Calculated properties

monoclinic Sc1 V10 Zr1 (C2/m, monoclinic) | optB88-vdW (remark: doubtful: it includes the strain energy of another functional's geometry) | energy of formation: 0.14 eV/atom
monoclinic Ba2 La2 O5 (C2/m, monoclinic) | MVS | calculated band gap: 3.38 eV
KFe2IO6 (R3) | MVS | net moment: 0.00 μB/atom
Ti4Ru (I4/m) | PET-MAD-S 1.6 (machine-learned potential) | elastic constant C44: 60.15 GPa | Poisson's ratio (Hill average): 0.307 | longitudinal speed of sound in a polycrystal: 5.917 km/s | transverse speed of sound in a polycrystal: 3.124 km/s | elastic Debye temperature: 410.1 K
monoclinic Ca1 I4 Li2 (C2/m, monoclinic) | evGW0@r2SCAN | calculated smallest direct gap: 6.723 eV
Ag2SrSnCl6 (R3) | GGA-PBEsol | calculated band gap: 2.68 eV
monoclinic Ag3 In1 Sc2 Se6 (C2/m, monoclinic) | rVV10 (remark: doubtful: it includes the strain energy of another functional's geometry) | energy of mixing from AgScSe2 and AgInSe2 in the R-3m structure: 16.92 meV/atom
rhombohedral Cd4 Se7 Zn3 (R3m, rhombohedral) | GGA-PBEsol | elastic constant C13: 38.71 GPa | elastic constant C33: 99.86 GPa | elastic constant C44: 16.41 GPa | Poisson's ratio (Hill average): 0.346 | longitudinal speed of sound in a polycrystal: 3.829 km/s | transverse speed of sound in a polycrystal: 1.857 km/s
trigonal Au2 Pt3 (P-3m1, trigonal) | GGA-PBEsol | energy of formation: 0.05 eV/atom
trigonal Ga1 Ge1 O3 (P-31m, trigonal) | GGA-PBEsol | calculated band gap: 2.22 eV
MgCd3SeTe2S (Pm) | GW (G₀W₀@PBEsol) | calculated band gap: 1.05 eV
Ga2AlBAs4 (R3m) | r²SCAN (remark: without LO-TO splitting) | top optical phonon: 639 cm-1
antiperovskite Ni3ZnC | GGA-PBEsol | volume: 10.3 Å³/atom
tetragonal Al1 Cu1 Ni2 (I4/mmm, tetragonal) | GGA-PBEsol (remark: without LO-TO splitting) | top optical phonon: 335 cm-1
monoclinic Al2 Ti5 (C2/m, monoclinic), under an applied pressure of 12 GPa | r²SCAN | volume: 15.2 Å³/atom
hexagonal C3 Si2 Ti1 (P63mc, hexagonal) | GGA-PBEsol | elastic Debye temperature: 725.9 K
monoclinic C3 N6 Sc2 (C2/m, monoclinic) | PET-MAD-S 1.6 (machine-learned potential) | lowest optical phonon at the zone centre (negative if imaginary): 150.4 cm⁻¹ | mean lattice thermal conductivity at 300 K: 6.115 W/(m K) | mean lattice thermal conductivity at 300 K with a single isotope of each element: 6.118 W/(m K)
NiAs-type TiS, under uniaxial strain of -3.6% in the [1-100] direction | HSE | calculated band gap: 0.00 eV
trigonal C2 Ti1 Zr1 (P-3m1, trigonal) | HSE | density of states within about 0.2 eV of the Fermi level: 0.114 states/eV per atom
rhombohedral Bi1 Sb1 Se1 Te2 (R-3m, rhombohedral) | LDA (remark: doubtful: the gap is so narrow that the bands may be crossed or inverted) | calculated smallest direct gap: 0.039 eV
Zr2N2O (I4/mmm) | MACE-MPA-0 (machine-learned potential) | volume: 18.3 Å³/atom
tetragonal Al3 Si1 Sr1 (I4mm, tetragonal) | GGA-PBEsol | phonon-limited resistivity at 300 K: 18.9 μΩ cm
rhombohedral Ge7 S3 Se4 (R3m, rhombohedral) | HSE | volume: 22.4 Å³/atom
Ta2NbIr (P4/mmm) | r2SCAN-L | density of states within about 0.2 eV of the Fermi level: 0.678 states/eV per atom | mean Fermi velocity: 4.291 10⁵ m/s